Calculated properties

[r²SCAN] ThRu3C in Pm-3m: absorption of a small sphere in water (400 to 700 nm) = 8.9 μm²/μm³, absorption of a small sphere in water (700 to 1350 nm) = 6.4 μm²/μm³
[r²SCAN] Ca2YMg5 in I4/mmm, #139: absorption of a small sphere in water (400 to 700 nm) = 24 μm²/μm³, absorption of a small sphere in water (700 to 1350 nm) = 5.6 μm²/μm³
[r²SCAN] Nb4VSn2 in R-3m, #166: absorption of a small sphere in water (400 to 700 nm) = 10 μm²/μm³, absorption of a small sphere in water (700 to 1350 nm) = 3.6 μm²/μm³
[r²SCAN] Au6ZnSn2 in Cmmm, #65: absorption of a small sphere in water (400 to 700 nm) = 14 μm²/μm³, absorption of a small sphere in water (700 to 1350 nm) = 2.2 μm²/μm³
[r²SCAN] Y2Zn16Al in R3m, #160: absorption of a small sphere in water (400 to 700 nm) = 7.9 μm²/μm³, absorption of a small sphere in water (700 to 1350 nm) = 3.8 μm²/μm³
[r²SCAN] ZrPtSn in P63mc, #186: absorption of a small sphere in water (400 to 700 nm) = 9.2 μm²/μm³, absorption of a small sphere in water (700 to 1350 nm) = 2.9 μm²/μm³
[r²SCAN] MnFeRh4Ga2 in P4/mmm, #123: absorption of a small sphere in water (400 to 700 nm) = 11 μm²/μm³, absorption of a small sphere in water (700 to 1350 nm) = 4.1 μm²/μm³
[r²SCAN] Nb5Ru6Zn in Cmmm, #65: absorption of a small sphere in water (400 to 700 nm) = 7.0 μm²/μm³, absorption of a small sphere in water (700 to 1350 nm) = 3.6 μm²/μm³
[r²SCAN] SrCu9Al4 in I4/mcm, #140: absorption of a small sphere in water (400 to 700 nm) = 23 μm²/μm³, absorption of a small sphere in water (700 to 1350 nm) = 3.2 μm²/μm³
[r²SCAN] Pd6Au5Sn in Immm, #71: absorption of a small sphere in water (400 to 700 nm) = 21 μm²/μm³, absorption of a small sphere in water (700 to 1350 nm) = 4.7 μm²/μm³
[r²SCAN] Ca3Zn3Al in Cmcm, #63: absorption of a small sphere in water (400 to 700 nm) = 27 μm²/μm³, absorption of a small sphere in water (700 to 1350 nm) = 4.2 μm²/μm³
[r²SCAN] Ti2N in P-3m1, #164: absorption of a small sphere in water (400 to 700 nm) = 16 μm²/μm³, absorption of a small sphere in water (700 to 1350 nm) = 5.3 μm²/μm³
[r²SCAN] La2Rh3Al9 in Cmcm: absorption of a small sphere in water (400 to 700 nm) = 10 μm²/μm³, absorption of a small sphere in water (700 to 1350 nm) = 4.4 μm²/μm³
[r²SCAN] MgPt5Sb in P4/mmm, #123: absorption of a small sphere in water (400 to 700 nm) = 11 μm²/μm³, absorption of a small sphere in water (700 to 1350 nm) = 3.0 μm²/μm³
[r²SCAN] Ti2Rh2In in P4/mbm, #127: absorption of a small sphere in water (400 to 700 nm) = 11 μm²/μm³, absorption of a small sphere in water (700 to 1350 nm) = 4.3 μm²/μm³
[r²SCAN] Sc2Pt5Au in Pbam: absorption of a small sphere in water (400 to 700 nm) = 6.9 μm²/μm³, absorption of a small sphere in water (700 to 1350 nm) = 2.7 μm²/μm³
[r²SCAN] Ba2Ag5Ga3 in P-4m2: absorption of a small sphere in water (400 to 700 nm) = 26 μm²/μm³, absorption of a small sphere in water (700 to 1350 nm) = 4.6 μm²/μm³
[r²SCAN] Pt2Ga2Bi in I4/mmm, #139: absorption of a small sphere in water (400 to 700 nm) = 16 μm²/μm³, absorption of a small sphere in water (700 to 1350 nm) = 3.5 μm²/μm³
[r²SCAN] Hf4Rh5In in P4/mmm: absorption of a small sphere in water (400 to 700 nm) = 16 μm²/μm³, absorption of a small sphere in water (700 to 1350 nm) = 7.1 μm²/μm³
[r²SCAN] Ca2Ni3ZnAs4 in P-4m2, #115: absorption of a small sphere in water (400 to 700 nm) = 18 μm²/μm³, absorption of a small sphere in water (700 to 1350 nm) = 9.6 μm²/μm³
[r²SCAN] Ba2PtGa5 in Cmcm, #63: absorption of a small sphere in water (400 to 700 nm) = 16 μm²/μm³, absorption of a small sphere in water (700 to 1350 nm) = 5.2 μm²/μm³
[r²SCAN] Ho3Ir in Pnma, #62: absorption of a small sphere in water (400 to 700 nm) = 17 μm²/μm³, absorption of a small sphere in water (700 to 1350 nm) = 6.3 μm²/μm³
[r²SCAN] ZrPt6Cd in P4/mmm: absorption of a small sphere in water (400 to 700 nm) = 9.0 μm²/μm³, absorption of a small sphere in water (700 to 1350 nm) = 3.9 μm²/μm³
[r²SCAN] CaRhPdSn2 in P4/nmm: absorption of a small sphere in water (400 to 700 nm) = 27 μm²/μm³, absorption of a small sphere in water (700 to 1350 nm) = 4.7 μm²/μm³
[r²SCAN] Y4CoAg3 in P4/mmm, #123: absorption of a small sphere in water (400 to 700 nm) = 26 μm²/μm³, absorption of a small sphere in water (700 to 1350 nm) = 9.6 μm²/μm³
[r²SCAN] HfPdGe in P-62m, #189: absorption of a small sphere in water (400 to 700 nm) = 12 μm²/μm³, absorption of a small sphere in water (700 to 1350 nm) = 5.1 μm²/μm³
[r2SCAN+rVV10] Bi5S7 in C2/m, #12: absorption of a small sphere in water (400 to 700 nm) = 5.2 μm²/μm³, absorption of a small sphere in water (700 to 1350 nm) = 5.0 μm²/μm³
[r²SCAN] Co9S8 in Fm-3m: absorption of a small sphere in water (400 to 700 nm) = 13 μm²/μm³, absorption of a small sphere in water (700 to 1350 nm) = 4.3 μm²/μm³
[r²SCAN] Sr2MgAg3Zn4 in P-4m2, #115: absorption of a small sphere in water (400 to 700 nm) = 28 μm²/μm³, absorption of a small sphere in water (700 to 1350 nm) = 2.8 μm²/μm³
[r²SCAN] IrGa2 in Cmcm, #63: absorption of a small sphere in water (400 to 700 nm) = 10 μm²/μm³, absorption of a small sphere in water (700 to 1350 nm) = 5.2 μm²/μm³
[r²SCAN] Sc4FePd3 in P4/mmm: absorption of a small sphere in water (400 to 700 nm) = 28 μm²/μm³, absorption of a small sphere in water (700 to 1350 nm) = 6.3 μm²/μm³
[r²SCAN] YMgZn4 in F-43m, #216: absorption of a small sphere in water (400 to 700 nm) = 12 μm²/μm³, absorption of a small sphere in water (700 to 1350 nm) = 2.8 μm²/μm³